* WMo2Se2Te4 (P3m1): HSE06 calculated largest spacing between adjacent energy levels near the Fermi level 0.880 eV, calculated HOMO-LUMO gap 0.880 eV
* Ti5Ge2Si (Fmmm), neutral Ti on the Ge site (Ti_Ge), 32-atom cell: r2SCAN avg. 1NN radial relaxation around the defect (+ outward, − inward) 0.027 Å, largest host-atom relaxation distance 0.068 Å
* HfZrTaS6, As substituting for S (next to 1 Hf and 2 Zr) in a sheet, 1 in 18: BEEF-vdW (remark: doubtful) density of states within about 0.4 eV of the Fermi energy 0.326 states/eV per atom
* TaMoS3Te (Pm), S-site Cl (Cl_S) (site 1 of 6), 1 in 12: HSE06+D3(BJ) substitution energy 0.8 eV
* Zr2O (P-31m), neutral O vacancy (site 1 of 2), 27-atom cell: PBEsol (remark: doubtful: the average over energy may be far from the value at the Fermi level itself, and can even change the other way) density of states within about 0.4 eV of the Fermi energy 0.570 states/eV per atom
* Pd4Pt2Ge3 (Amm2): PET-OMat-S (machine-learned potential) volume per atom 16 Å³/atom
* Ta5WMo6 (Immm), neutral N at an interstitial site (N_i), 24-atom cell: r2SCAN density of states within about 0.4 eV of the Fermi energy 0.535 states/eV per atom
* YRhGe (Pnma), (110) surface, 5.4 Å film: r2SCAN surface energy per unit area 1.7 J m-2